Simulation summary

Crystal & Space group & System & Method & ¹⁷O hyperfine coupling (A$_{xx}$ + A$_{yy}$ + A$_{zz}$)/3 [MHz] & A$_{dip}$(¹⁷O) (A∥ = A$_{iso}$ + 2A_dip) [MHz] & ¹⁷O quadrupole coupling constant [MHz] & Spin-up minus spin-down electron count in the atom's Voronoi cell [electrons] \\
\hline
α-quartz SiO2 & P3221 & Zr on Si's site next to a vacancy of O, charge -1, spin 1/2, about C1 symmetry, nucleus: O with 2 Si at 1.61 to 1.62 Å, 3.55 Å from the atom with the most spin & DD-PBE0 on HSE06 geometries & -9.19 & -0.78 & -5.57 & 0.023 \\